DFT results

Crystal & System & Theory & Remark & E$_{a}$ from the adsorbed state [eV] & E$_{TS}$ − E(separated reactants) [eV] \\
\hline
hydroxylated α-cristobalite SiO$_{2}$(101) with 4.9 single silanols per nm² & reaction O-Cu(dmap)* + HCOOH → O-Cu(O2CH)* + Hdmap (co-reactant's ligand exchange; following O-H* + Cu(dmap)2 → O-Cu(dmap)* + Hdmap; the grafted Cu is bonded to one O and one OH of the surface; dmap = 1-dimethylamino-2-propoxo), cell cross-section 1.63 nm² parallel to the surface & HSE06-D3(BJ)//r2SCAN+rVV10 & r2SCAN+rVV10 missed its lab check on barriers; a barrierless path may exist; the reference surface relaxed to a lower form & 0.17 & -0.72 \\